compound & space group & functional & result \\
\hline
C$_{14}$H$_{12}$N$_6$S$_2$ & P$\bar{1}$, #2 & r2SCAN+rVV10 & mean Bader atomic volume of carbon 9.7 Å^3; mean Bader atomic volume of hydrogen 6.2 Å^3; mean Bader atomic volume of nitrogen 14.7 Å^3; mean Bader atomic volume of sulfur 23.6 Å^3 \\
BaNb4O5F & P4/mmm & r²SCAN & NN Nb–O separation 2.11 Å; NN Nb–F separation 2.21 Å; NN Ba–O separation 2.90 Å \\
ordered CaGe$_{0.5}$Si$_{0.5}$ & P2$_1$/m, #11 & r²SCAN & bulk resistivity times mean free path along the axis where the product is largest 51.8 ×10⁻¹⁶ Ω m² \\
RhBr3 & C2/m & r2SCAN+rVV10 & electron effective mass 1.40 m_0 \\
C$_4$H$_{10}$Bi & P2$_1$/c, #14 & r2SCAN+rVV10 shifted to the HSE06 gap & refractive index n at 44° from [100] (λ = 589 nm) 1.99; RI at 589 nm (along b) 2.09; 589 nm refractive index for polarization 20° off the c-axis 2.18 \\
Sc$_4$Pd$_5$Pt & C2/m, #12 & r²SCAN & bulk resistivity times mean free path along the axis where the product is largest 20.1 ×10⁻¹⁶ Ω m² \\
Y$_6$PtTe$_2$ & P$\bar{6}$2m, #189 & r2SCAN+rVV10 & heat of formation -1.02 eV atom⁻¹ \\
Ta$_4$C$_2$SbP & P$\bar{6}$m2, #187 & r²SCAN & ratio of absorption cross-section to particle volume for a small sphere suspended in water at wavelengths of 400 to 700 nm 13 μm²/μm³; ratio of absorption cross-section to particle volume for a small sphere suspended in water at wavelengths of 700 to 1350 nm 4.6 μm²/μm³ \\
ordered LaI$_{2.5}$Cl$_{0.5}$ & Pm, #6 & r2SCAN+rVV10 & NN La–Cl separation 2.90 Å; NN La–I separation 3.25 Å \\
KTlMo$_2$O$_8$ & P$\bar{3}$m1, #164 & r²SCAN & NN Mo–O separation 1.72 Å; NN Tl–O separation 2.21 Å; NN K–O separation 2.84 Å \\
CaCo$_2$B$_2$ & I4/mmm, #139 & r²SCAN & heat of formation -0.35 eV atom⁻¹ \\
Ba$_2$Y$_3$S$_6$ & C2/m, #12 & r2SCAN+rVV10 & average Ba Bader charge 1.40 e; average Y Bader charge 1.97 e; average S Bader charge -1.45 e \\
LaNi2Cu & R3m & r²SCAN & avg. Im ε$_{inter}$ for λ from 800 to 2500 nm 34 \\
Cr$_5$Rh$_6$As & Immm, #71 & r²SCAN & V$_{zz}$ at the As nucleus 1.86 ×10²¹ V/m²; η$_Q$(As) 0.92; size of the As NMR quadrupolar coupling C$_Q$ 14.0 MHz; highest zero-field quadrupole resonance frequency of the As nuclei 7.90 MHz \\
ordered LaZn$_2$Ga$_{0.5}$Al$_{1.5}$ & P$\bar{4}$m2, #115 & r²SCAN & DOS(E$_F$) 0.30 per eV per atom \\
Ba$_2$Mn(BO$_3$)$_2$ & C2/m, #12 & r2SCAN+U & total magnetic moment per atom 0.00 μB per atom \\
LaNi$_3$Ir$_2$ & Cmmm, #65 & r²SCAN & lightness (L*) 85; color coordinate a* -1; color parameter b* 4; CIELAB chroma C* 4 \\
La$_2$CoPtGe$_4$ & Amm2, #38 & r²SCAN & modulus of rigidity 49.0 GPa; E-modulus 126 GPa; transverse contraction ratio 0.28; density 8.42 g/cm³; bulk modulus 95.6 GPa; universal elastic anisotropy (A$_U$) 0.12 \\
GaSb$_2$Te$_2$Cl$_4$ & P$\bar{1}$, #2 & r2SCAN+rVV10 & average Ga Bader charge 1.64 e; average Sb Bader charge 0.62 e; average Te Bader charge -0.21 e; average Cl Bader charge -0.61 e \\
BaW$_2$TeO$_9$ & P2$_1$, #4 & r²SCAN & effective electron mass in the b direction 1.9 m_0; effective mass of electrons at an angle of 4° to the crystallographic a axis 3.4 m_0; electron effective mass along a direction 4° from the reciprocal axis c* 16 m_0 \\
silver chromium disulfide & R3m, #160 & r²SCAN & B/G ratio 2.61; speed of sound (longitudinal) 5.00 km/s; transverse sound velocity 2.52 km/s; average elastic wave velocity v$_m$ 2.83 km/s; Debye temp. 319 K; κ$_L$,min 0.80 W/mK \\
LaHfSn & P4/nmm & r²SCAN & number of electrons in occupied 5d states per La atom 2.2; occupied La 5d band center relative to the Fermi level -1.48 eV; number of electrons in occupied 4f states per La atom 0.1; occupied La 4f band center relative to the Fermi level -1.16 eV; number of electrons in occupied 5d states per Hf atom 2.9; occupied Hf 5d band center relative to the Fermi level -1.44 eV \\
KCdP & P4/nmm, #129 & r2SCAN+rVV10 & cell volume per atom 25.3 Å^3/atom \\
Mg$_8$Pt$_2$Ag & C2/m, #12 & r²SCAN & real dielectric function ε$_1$(633 nm) -21; imaginary dielectric function ε$_2$(633 nm) 15 \\